- monoclinic HfO2, Sc incorporated on the Hf sublattice adjacent to Sn incorporated on the Hf sublattice, charge 0, spin 1/2, about C1 symmetry, nucleus: Sc with 7 O at 2.05 to 2.34 Å, part of the defect, 2.19 Å from the atom with the most spin: HSE06 Voronoi atomic spin population ρ -0.009 electrons, spin-up minus spin-down s occupation in the atom's PAW sphere -0.001 electrons, p-orbital spin population in the atom's PAW sphere -0.002 electrons, Nd↑ − Nd↓ in the atom's PAW sphere -0.009 electrons
- 4H-SiC (P63mc), Mg on Si's site next to Sc on Si's site, 4H polytype, charge -1, spin 1, on the hexagonal site of Si and the quasi-cubic site of Si, about C1 symmetry, nucleus: Si with 4 C at 1.85 to 1.89 Å, 3.44 Å from the atom with the most spin: DD-PBE0 on HSE06 geometries (remark: the ground state is unsure) Voronoi atomic spin population ρ 0.004 electrons
- AlN, Sc incorporated on the Al sublattice adjacent to a N monovacancy, charge -1, spin 1, about Cs symmetry, nucleus: Sc with 3 N at 2.11 to 2.16 Å, part of the defect and with the most spin: HSE06 Voronoi atomic spin population ρ 0.660 electrons, spin-up minus spin-down s occupation in the atom's PAW sphere 0.010 electrons, p-orbital spin population in the atom's PAW sphere 0.057 electrons, Nd↑ − Nd↓ in the atom's PAW sphere 0.448 electrons
- GaAs, N incorporated on the As sublattice adjacent to Si incorporated on the Ga sublattice, charge 0, spin 1/2, about Cs symmetry, nucleus: Ga with 4 As at 2.44 to 2.51 Å, 4.3 Å from the atom with the most spin, mean of 2 alike: HSE06 (remark: this charge is never the stable one; probably depends on the cell's size) Voronoi atomic spin population ρ 0.028 electrons, spin-up minus spin-down s occupation in the atom's PAW sphere 0.013 electrons, p-orbital spin population in the atom's PAW sphere 0.010 electrons, Nd↑ − Nd↓ in the atom's PAW sphere 0.001 electrons
- zircon-type HfSiO4, Ti incorporated on the Hf sublattice, charge -1, spin 1/2, about D2d symmetry, nucleus: Si with 4 O at 1.61 to 1.63 Å, 3.6 Å from the atom with the most spin, mean of 4 alike: DD-PBE0 on HSE06 geometries Voronoi atomic spin population ρ 0.002 electrons
- monoclinic ZrO2, Si incorporated on the Zr sublattice adjacent to Ti incorporated on the Zr sublattice, charge +1, spin 1/2, about C1 symmetry, nucleus: Si with 4 O at 1.64 to 1.68 Å, part of the defect, 2.83 Å from the atom with the most spin: HSE06 (remark: a lower, rearranged state exists) Voronoi atomic spin population ρ -0.005 electrons, spin-up minus spin-down s occupation in the atom's PAW sphere -0.002 electrons, p-orbital spin population in the atom's PAW sphere -0.004 electrons, Nd↑ − Nd↓ in the atom's PAW sphere 0.001 electrons
- Si, Mg interstitial defect, charge +1, spin 1/2, about Td symmetry, nucleus: Si with 4 Si at 2.36 to 2.43 Å and 1 Mg at 2.78 Å, 2.78 Å from the atom with the most spin, mean of 6 alike: PBEsol on HSE06 geometries (remark: probably depends on the cell's size; sensitive to the k-mesh) Voronoi atomic spin population ρ 0.009 electrons
- zincblende Si0.5Ge0.5, P incorporated on the Ge sublattice adjacent to an O interstitial defect, an ordered alloy, charge 0, spin 1/2, about Cs symmetry, nucleus: Si with 1 P at 2.31 Å and 3 Ge at 2.39 to 2.41 Å, 2.31 Å from the atom with the most spin: PBEsol on HSE06 geometries (remark: this charge is never the stable one; probably depends on the cell's size; sensitive to the k-mesh) Voronoi atomic spin population ρ 0.039 electrons
- diamond-cubic Ge (Fd-3m), interstitial Co, at the measured lattice, charge +1, spin 1, about Td symmetry, nucleus: Ge with 4 Ge at 2.45 Å, 4.69 Å from the atom with the most spin, mean of 12 alike: HSE06 Voronoi atomic spin population ρ 0.005 electrons, spin-up minus spin-down s occupation in the atom's PAW sphere 0.001 electrons, p-orbital spin population in the atom's PAW sphere 0.003 electrons
- anatase TiO2, Bi incorporated on the Ti sublattice, charge 0, spin 1/2, about D2d symmetry, nucleus: Bi with 6 O at 2.11 to 2.18 Å, part of the defect and with the most spin: r2SCAN on HSE06 geometries (remark: this charge is never the stable one) Voronoi atomic spin population ρ 0.203 electrons
- GaP, Hf incorporated on the Ga sublattice, charge -1, spin 1, about C3v symmetry, nucleus: Ga with 4 P at 2.34 to 2.37 Å, 3.91 Å from the atom with the most spin, mean of 3 alike: PBEsol on HSE06 geometries Voronoi atomic spin population ρ 0.022 electrons
- cassiterite (SnO2), Pt incorporated on the Sn sublattice, charge +1, spin 1/2, about D2h symmetry, nucleus: Sn with 6 O at 2.06 to 2.11 Å, 3.73 Å from the atom with the most spin, mean of 4 alike: r2SCAN on HSE06 geometries Voronoi atomic spin population ρ -0.001 electrons
- wurtzite GaN (P63mc), Li on Ga's site next to Si on Ga's site, charge +1, spin 1, about C1 symmetry, nucleus: Si with 4 N at 1.73 to 1.80 Å, part of the defect, 3.87 Å from the atom with the most spin: PBEsol on HSE06 geometries Voronoi atomic spin population ρ 0.000 electrons
- HfZrO4 (Pc), Al on Zr's site next to W on Hf's site, polar orthorhombic phase, Hf and Zr in alternate (001) planes, charge -2, spin 3/2, about C1 symmetry, nucleus: O with 1 Hf at 2.03 Å and 2 Zr at 2.03 to 2.14 Å, 2.89 Å from the atom with the most spin: r2SCAN on HSE06 geometries Voronoi atomic spin population ρ 0.030 electrons
- β-Si3N4 (P6_3/m, hexagonal), C incorporated on the N sublattice adjacent to Mg incorporated on the Si sublattice, charge 0, spin 1/2, on the N site with 3 Si at a mean 1.73 Å, about C1 symmetry, nucleus: Si with 4 N at 1.71 to 1.89 Å, 2.68 Å from the atom with the most spin: r2SCAN on HSE06 geometries Voronoi atomic spin population ρ 0.010 electrons
- hexagonal La2O3 (P-3m1), Hf on La's site next to Hf on La's site, charge +1, spin 1/2, about C1 symmetry, nucleus: Hf with 6 O at 2.10 to 2.15 Å, part of the defect, 3.96 Å from the atom with the most spin: r2SCAN on HSE06 geometries (remark: this charge is never the stable one) Voronoi atomic spin population ρ 0.005 electrons
- α-Al2O3 (R-3c, rhombohedral), Ga incorporated on the Al sublattice adjacent to La incorporated on the Al sublattice, charge +1, spin 1/2, about C1 symmetry, nucleus: La with 10 O at 2.14 to 3.04 Å, part of the defect, 4.16 Å from the atom with the most spin: DD-PBE0 on HSE06 geometries Voronoi atomic spin population ρ 0.020 electrons
- zinc-blende InP (F-43m), N on P's site next to P on In's site, charge +1, spin 1/2, about C3v symmetry, nucleus: P with 4 In at 2.55 to 2.56 Å, 3.71 Å from the atom with the most spin, mean of 3 alike: r2SCAN on HSE06 geometries (remark: this charge is never the stable one) Voronoi atomic spin population ρ 0.024 electrons
- zircon (ZrSiO4), oxygen divacancy, charge -3, spin 1/2, about C1 symmetry, nucleus: O with 1 Si at 1.70 Å and 2 Zr at 2.10 to 2.20 Å, 3.8 Å from the atom with the most spin: r2SCAN on HSE06 geometries Voronoi atomic spin population ρ 0.013 electrons
- cubic diamond (C), Si at a substitutional site adjacent to a C self-interstitial, charge +1, spin 1/2, about Cs symmetry, nucleus: C with 3 C at 1.40 to 1.49 Å and 1 Si at 1.78 Å, 2.12 Å from the atom with the most spin: r2SCAN on HSE06 geometries Voronoi atomic spin population ρ 0.095 electrons
- α-quartz SiO2 (P3221), Tc on Si's site, charge -1, spin 2, about C2 symmetry, nucleus: Tc with 4 O at 1.93 to 1.97 Å, part of the defect and with the most spin: PBEsol on HSE06 geometries Voronoi atomic spin population ρ 3.113 electrons